formula; method; remark; result
Fm-3m SrO(100) on P42/nmc ZrO2(001), fit 2; r2SCAN+rVV10; -; "work of separation 0.850 J/m^2; shortest nearest-neighbor distance across the interface 1.97 Å; interface dipole potential -1.80 eV"
Ba₃As₁₄(011) (P2₁/c) covered by NbAs₂(101̄) (C2/m), coincidence cell 2; r2SCAN+rVV10 with HSE06 band edges; this method failed a lab check: a barrier's change between two metals on one substrate; "Schottky barrier height for electrons 0.854 eV; Schottky barrier height for holes 0.905 eV"
film of Be on SiGe(110); r²SCAN; -; interface energy 1.62 J/m^2
TiO₂(110) (P4₂/mnm) with a LiNbO₂(0001) (P6₃/mmc) overlayer; r2SCAN+rVV10 with HSE06 band edges; -; "valence-band offset (LiNbO₂ minus TiO₂) 3.05 eV; conduction-band offset (LiNbO₂ minus TiO₂) 2.03 eV"